{"formula": "Au-Cu-In-Sn compound Au₂Cu₂InSn", "sg": "No. 107", "case": "+3.38% shear strain between [110] and [001]", "xc": "PET-OMAD-S (machine-learned potential)", "total energy per atom referenced to zero strain [meV atom⁻¹]": 1.647, "shear stress [GPa]": 0.911}
{"formula": "MgZn3O4", "sg": "R3m", "case": "-3% uniaxial strain along [1-100]", "xc": "MACE-MPA-0+D3(BJ) (machine-learned potential)", "total energy per atom referenced to zero strain [meV atom⁻¹]": 3.678, "uniaxial stress σ (positive in tension) [GPa]": -2.996}